{"formula": "YSi₂(101̄1) surface", "sg": "P6/mmm", "case": "Si termination above Y", "xc": "r2SCAN meta-GGA", "work function [eV]": 4.07, "measured": "YSi2 (phase not stated): work function = 3.48 eV (thermionic emission)"}
{"formula": "La₂C₃(100) surface", "sg": "I4̄3d", "case": "4 C termination above La₂C", "xc": "r2SCAN meta-GGA", "work function [eV]": 3.14}
{"formula": "BaSrAg₃(001) surface", "sg": "Cmcm", "case": "BaSrAg₃ termination above BaSrAg₃", "xc": "r2SCAN meta-GGA", "work function [eV]": 2.83}
{"formula": "Ti6O2N", "sg": "P-31m", "case": "(0001) surface, ending in half a plane of O over 3 Ti", "xc": "r2SCAN meta-GGA", "work function [eV]": 4.13}
{"formula": "Ni2Co3O8", "sg": "C2/m", "case": "(100) surface, ending in Ni over 2 O", "xc": "r2SCAN meta-GGA", "work function [eV]": 5.63}
{"formula": "Zr₂InN(101̄0) surface", "sg": "P6₃/mmc", "case": "2 N termination above Zr₂In", "xc": "r2SCAN meta-GGA", "work function [eV]": 4.16}
{"formula": "Zr₂InC MAX phase(101̄1) surface", "case": "In termination above Zr and C", "xc": "r2SCAN meta-GGA", "work function [eV]": 3.77}
{"formula": "Ni₃₁Si₁₂(0001) surface", "sg": "P321", "case": "3 Ni termination above Si", "xc": "r2SCAN meta-GGA", "work function [eV]": 4.81}
{"formula": "YPdSi(010) surface", "sg": "Pmmn", "case": "Pd termination above Si", "xc": "r2SCAN meta-GGA", "work function [eV]": 4.97}
{"formula": "LuCr₄Al₈(100) surface", "sg": "I4/mmm", "case": "Al termination above Al and 4 Cr", "xc": "r2SCAN meta-GGA", "work function [eV]": 4.57}
{"formula": "MgNbPd₆(101) surface", "sg": "P4/mmm", "case": "half a layer of MgPd termination above 2 Pd", "xc": "r2SCAN meta-GGA", "work function [eV]": 4.28}
{"formula": "YMg₁₀Ag₂(011) surface", "sg": "Fmmm", "case": "half a layer of Mg termination above YMg₄", "xc": "r2SCAN meta-GGA", "work function [eV]": 3.73}